{"compound": "pristine Mo(110)", "system": "reaction CHO2* → CHO* + O* at a full inhibitor layer of HCOOH (bound by HCOOH → CHO2* + ½ H2; 7.2 per nm²), 1.54 nm² cell", "method": "rev-vdW-DF2//r2SCAN+rVV10", "remark": "r2SCAN+rVV10 missed its lab check on layers' densities and losses; the products may lie far above their lowest places", "E_rxn, adsorbed final state [eV]": 1.55}
{"compound": "pristine Ru(0001)", "system": "reaction MoO2Br2 → MoO2Br* + Br*, 1.01 nm² cell", "method": "r2SCAN+rVV10", "remark": "not checked against measurements", "adsorbed-product state energy with respect to the isolated reactants [eV]": -4.33}
{"compound": "amorphous SiO2 with 4.1 OH/nm²", "system": "reaction O-H* + O-SiMe2(NMe2)* → (O)2SiMe2* + HNMe2 (later ligand exchange; following O-H* + SiMe2(NMe2)2 → O-SiMe2(NMe2)* + HNMe2; the grafted Si is bonded to one O of the surface), 1.45 nm² cell", "method": "r2SCAN+rVV10", "remark": "not checked against measurements; one patch of a glass that a learned potential made", "ΔE_rxn (separated products) [eV]": 0.24, "reaction energy to the adsorbed products, before desorption [eV]": -0.12, "desorption energy of the gaseous product [eV]": 0.37}
{"compound": "elementary step AlH(CH3)Br* → AlH(CH3)* + Br* on the Al-terminated (110) surface of γ-TiAl", "method": "optB88-vdW//rev-vdW-DF2", "remark": "this method puts whole depositions too far uphill", "reaction energy E_rxn, non-interacting separate adsorbates [eV]": 0.13}
{"compound": "otherwise hydrogen-terminated Si(001) 2x1 surface", "system": "reaction Cl* + H* → HCl(g) (recombinative desorption; both atoms leave one Ge atom) with both atoms from the first of two neighbouring top atoms that aren't dimerised (GeH-Cl and GeH-H), 2.36 nm² cell", "method": "RPBE//r2SCAN+rVV10", "remark": "not checked against measurements", "ΔE_rxn (separated products) [eV]": 0.84, "reaction energy to the adsorbed products, before desorption [eV]": 0.86, "desorption energy of the gaseous product [eV]": -0.02}
{"compound": "amorphous TiO2 with 4.1 OH/nm²", "system": "reaction [C2H5O]* + Ru(EtCp)2 → EtCp* + [C2H5O]Ru(EtCp) (Ru(EtCp)2 = bis(ethylcyclopentadienyl)ruthenium) at a full inhibitor layer of ethanol (bound by EtOH + OH* → C2H5O* + H2O; 4.1 per nm²), less one molecule per cell,, 1.46 nm² cell", "method": "HSE06-D3(BJ)//r2SCAN+rVV10", "remark": "not checked against measurements; one patch of a glass that a learned potential made; the separated products may be too high", "E(separated products) − E(separated reactants) [eV]": 2.56}
{"compound": "pristine Cu(111)", "system": "reaction HfCp(NMe2)3 → Hf(C5H5)(NMe2)2* + NMe2* (HfCp(NMe2)3 = (cyclopentadienyl)tris(dimethylamido)hafnium) at a full inhibitor layer of 3-hexyne (bound by hexyne → C6H9* + ½ H2; 2.7 per nm²), less one molecule per cell,, 1.48 nm² cell", "method": "r2SCAN+rVV10", "remark": "not checked against measurements; the inhibitors move aside, over an unknown barrier", "adsorbed-product state energy with respect to the isolated reactants [eV]": 0.46}
{"compound": "reaction Al(dmap)I2* → AlI2* + dmap* on Al/Ni-terminated NiAl(110)", "system": "dmap: 1-dimethylamino-2-propoxide", "method": "r2SCAN+rVV10//rev-vdW-DF2", "remark": "this method puts whole depositions too far uphill; a bond is so stretched that an adsorbate may be little more than its pieces", "reaction energy E_rxn, non-interacting separate adsorbates [eV]": 0.59}
{"compound": "dissociation of adsorbed CHCF2 into adsorbed CCF2 and H on Ir(111)", "method": "optB88-vdW//rev-vdW-DF2", "remark": "not checked against measurements", "reaction energy E_rxn, non-interacting separate adsorbates [eV]": -0.09}
{"compound": "bare TiN(100)", "system": "reaction RuCp2 → C10H9Ru* + H* (by C-H scission, with the H going to the surface's N; RuCp2 = bis(cyclopentadienyl)ruthenium) at a full inhibitor layer of butanal (bound by butanal → C4H7O* + ½ H2; 5.6 per nm²), 1.78 nm² cell", "method": "rev-vdW-DF2//r2SCAN+rVV10", "remark": "not checked against measurements; a spectator ligand has slipped on or left its metal; the inhibitors move aside, over an unknown barrier", "adsorbed-product state energy with respect to the isolated reactants [eV]": 3.09}
{"compound": "the reaction CCHCHCHC* → CHCHCHC* + C* on Si-terminated C49-TiSi2(021) (axes a < c < b)", "method": "optB88-vdW//rev-vdW-DF2", "remark": "not checked against measurements", "reaction energy E_rxn, non-interacting separate adsorbates [eV]": -0.28}
{"compound": "amorphous WO3 with 4.1 OH per nm² (a model of tungsten's native oxide)", "system": "reaction [C4H12NSi]H* + Ru(EtCp)2 → [C4H12NSi]Ru(EtCp)* + EtCpH (Ru(EtCp)2 = bis(ethylcyclopentadienyl)ruthenium) at a full inhibitor layer of bis(dimethylamino)dimethylsilane (bound by SiMe2(NMe2)2 + 2 H* → SiC4H13N* + C2H7N; 2.0 per nm²), less one molecule per cell,, 1.46 nm² cell", "method": "HSE06-D3(BJ)//r2SCAN+rVV10", "remark": "not checked against measurements; a structure isn't fully relaxed; one patch of a glass that a learned potential made", "E(separated products) − E(separated reactants) [eV]": 2.11}
{"compound": "dissociation of adsorbed cyclo[CH2CH2CH2CH2CH2CH] into cyclo[CH2CH2CH2CH2CHCH]* and H* on W(110)", "method": "RPBE//rev-vdW-DF2", "remark": "not checked against measurements", "reaction energy E_rxn, non-interacting separate adsorbates [eV]": -0.56}
{"compound": "elementary step MoO(OH)N* → MoO2N* + H* on β-Mo2N(001) (Mo/N termination)", "method": "RPBE//rev-vdW-DF2", "remark": "this method puts whole depositions too far uphill", "reaction energy E_rxn, non-interacting separate adsorbates [eV]": -0.16}
{"compound": "reaction SiN(CH3)2* → N(CH3)2* + Si* on Si-terminated IrSi(011) (axes b < a < c)", "method": "optB88-vdW//rev-vdW-DF2", "remark": "not checked against measurements", "reaction energy E_rxn, non-interacting separate adsorbates [eV]": 0.13}
{"compound": "fragmentation of adsorbed SiHCH3 into CH3 and SiH adspecies on Si-terminated t-WSi2(112)", "method": "RPBE//rev-vdW-DF2", "remark": "not checked against measurements", "reaction energy E_rxn, non-interacting separate adsorbates [eV]": -0.27}